| Formula | Symmetry | Functional | Enthalpy of formation [eV/atom] | measured |
|---|---|---|---|---|
| gold scandium nitride (AuSc3N2) | P63/mmc, hexagonal | DFT-r2SCAN | -1.62 | - |
| GdScH2Cl4 | P-6m2 | r2SCAN+rVV10 | -1.96 | - |
| potassium bismuth indium chloride (KBiIn2Cl6) | R3, rhombohedral | r2SCAN+rVV10 | -1.33 | - |
| YScPTe | R3m, rhombohedral | DFT-r2SCAN | -1.65 | - |
| wurtzite CdO | - | DFT-r2SCAN | -1.18 | CdO (monteponite, Fm-3m): formation enthalpy = -61.7 kcal/mol (298 K) |
| Ba-Cu-Ga compound BaCu2Ga | P63/mmc, hexagonal | DFT-r2SCAN | -0.25 | - |
| Co-Pt compound Co3Pt13 | Amm2, orthorhombic | DFT-r2SCAN | -0.02 | - |
| Sc-Cu-Ga compound Sc4CuGa3 | R-3m, rhombohedral | DFT-r2SCAN | -0.56 | - |
| lanthanum nickel bismuth arsenide (La2Ni4BiAs3) | P-4m2, tetragonal | DFT-r2SCAN | -0.75 | - |
| BaEr4Si5O17 | P21/m | DFT-r2SCAN | -3.50 | - |
| La-Y-Ag-Al compound LaY2Ag2Al7 | R-3m, rhombohedral | DFT-r2SCAN | -0.53 | - |
| VGe2 | Fddd | DFT-r2SCAN | -0.10 | - |
| Cs2WBr2Cl4 | I4/mmm, tetragonal | r2SCAN+U+rVV10 | -1.61 | - |
| La-Y-Ir-Al compound LaYIr2Al | Imm2, orthorhombic | DFT-r2SCAN | -0.91 | - |
| C8H14N2O2 | P-1, triclinic | r2SCAN+rVV10 | -0.21 | - |
| Ca-In-Ga compound CaInGa | C2/m, monoclinic | DFT-r2SCAN | -0.54 | - |